DFT results

orthorhombic ordered W₀.₅Mo₀.₅As₀.₅P₀.₅ (Pmm2), uniaxial strain ∥ [010]: +3% by PBE => longest W bond length in the first coordination shell 2.602 Å, average transverse strain -1.155 %
Nb4W3Mo (Pm), -4.5% biaxial strain in the (001) plane by r2SCAN => longest W bond length in the first coordination shell 2.995 Å, relative change in the (001) interplanar spacing 6.144 %
W2MoO9 (Cmmm) by PBEsol => longest W bond length in the first coordination shell 1.904 Å
W4SeS7 (Cm), -3.6% biaxial strain in the (100) plane by PBE+D3(BJ) => longest W bond length in the first coordination shell 2.512 Å, relative change in the (100) interplanar spacing 1.281 %
orthorhombic Sb₂WO₆ (Aea2) by LDA => longest W bond length in the first coordination shell 2.051 Å
monoclinic ordered W₀.₅Mo₀.₅Se₀.₂₅Te₁.₇₅ (Pm), +1% isotropic strain within the (001) plane by PBE+D3(BJ) => longest W bond length in the first coordination shell 2.880 Å, relative change in the (001) interplanar spacing -1.291 %
monoclinic TiW₂Ta₂ (Cm), uniaxial strain ∥ [001]: -1.2% by PBE => longest W bond length in the first coordination shell 3.322 Å, average transverse strain 0.409 %
monoclinic W₃Ag (P2/m), 5 GPa by PBE => longest W bond length in the first coordination shell 3.309 Å, change in cell volume -2.025 %
orthorhombic HfWO₅ (Pmn2₁), uniaxial strain ∥ [001]: -1.5% by r2SCAN => longest W bond length in the first coordination shell 2.180 Å, average transverse strain 0.479 %
orthorhombic TaW (Cmmm) by r2SCAN => longest W bond length in the first coordination shell 2.816 Å
orthorhombic W₃Mn₃B₄ (Amm2), uniaxial strain ∥ [001]: +2% by PBEsol => longest W bond length in the first coordination shell 2.333 Å, average transverse strain -0.493 %
orthorhombic NbWMo₂Se₈ (Pmm2), -1.5% isotropic strain within the (010) plane by PBE+D3(BJ) => longest W bond length in the first coordination shell 2.529 Å, relative change in the (010) interplanar spacing 0.621 %
monoclinic ordered W₀.₅Mo₀.₅S₁.₅Se₀.₅ (Cm), -0.75% isotropic strain within the (100) plane by r2SCAN+D3(BJ) => longest W bond length in the first coordination shell 2.520 Å, relative change in the (100) interplanar spacing 0.416 %
hübnerite (manganese(II) tungstate), +1.5% isotropic strain within the (100) plane by PBEsol => longest W bond length in the first coordination shell 2.134 Å, relative change in the (100) interplanar spacing -1.526 %
orthorhombic VWO₅ (Pmn2₁), -2.4% isotropic strain within the (001) plane by r2SCAN => longest W bond length in the first coordination shell 2.049 Å, relative change in the (001) interplanar spacing 2.078 %
Nb2WMoSe8 (Imm2) by PBE+D3(BJ) => longest W bond length in the first coordination shell 2.546 Å
orthorhombic ordered W₀.₅Mo₀.₅N (Pmm2) by PBE => longest W bond length in the first coordination shell 2.199 Å
W3MoGeSi7 (Imm2) by PBEsol => longest W bond length in the first coordination shell 2.677 Å
monoclinic ordered W₀.₈Mo₀.₂C (Cm), uniaxial strain ∥ [010]: -2% by r2SCAN => longest W bond length in the first coordination shell 2.208 Å, average transverse strain 0.415 %
orthorhombic NbWMo₆ (Pmmm), uniaxial strain ∥ [100]: +2.4% by PBE => longest W bond length in the first coordination shell 2.768 Å, average transverse strain -0.570 %
orthorhombic TaWMo (Fmm2), +0.8% isotropic strain within the (001) plane by LDA => longest W bond length in the first coordination shell 2.776 Å, relative change in the (001) interplanar spacing -0.733 %
monoclinic ZrWO₅ (Pm), -1% isotropic strain within the (001) plane by r2SCAN => longest W bond length in the first coordination shell 2.062 Å, relative change in the (001) interplanar spacing 0.455 %
monoclinic Nb₂W₂Mo (Cm), -3% isotropic strain within the (001) plane by r2SCAN => longest W bond length in the first coordination shell 2.901 Å, relative change in the (001) interplanar spacing 4.191 %
Nb2WMo (P2/m), -3.6% biaxial strain in the (100) plane by LDA => longest W bond length in the first coordination shell 2.888 Å, relative change in the (100) interplanar spacing 5.080 %
monoclinic ordered W₀.₅Mo₀.₅O₃ (P2₁), -2% isotropic strain within the (001) plane by r2SCAN => longest W bond length in the first coordination shell 2.145 Å
monoclinic W₂Mo₅ (C2/m), 2.5 GPa by r2SCAN => longest W bond length in the first coordination shell 2.736 Å, change in cell volume -0.858 %
monoclinic Ta₂WPtSi₄ (Pm), uniaxial strain ∥ [010]: +1.5% by PBE => longest W bond length in the first coordination shell 2.627 Å, average transverse strain -0.711 %
monoclinic ordered W₀.₅Mo₀.₅CO (Cm), uniaxial strain ∥ [010]: -1% by PBE+D3(BJ) => longest W bond length in the first coordination shell 2.125 Å, average transverse strain 0.112 %
wolframite-type magnesium tungsten oxide (P2/c), +0.8% isotropic strain within the (100) plane by PBEsol => longest W bond length in the first coordination shell 2.127 Å, relative change in the (100) interplanar spacing -0.735 %
NbW2ReS8 (Pmm2), -0.8% biaxial strain in the (010) plane by r2SCAN+D3(BJ) => longest W bond length in the first coordination shell 2.413 Å, relative change in the (010) interplanar spacing 0.110 %
orthorhombic NbWO₄ (Cmmm), uniaxial strain ∥ [100]: -0.75% by PBEsol => longest W bond length in the first coordination shell 2.038 Å, average transverse strain 0.165 %
monoclinic HfWTi₂O₈ (Pm), uniaxial strain ∥ [100]: -1.5% by r2SCAN => longest W bond length in the first coordination shell 2.039 Å, average transverse strain 0.575 %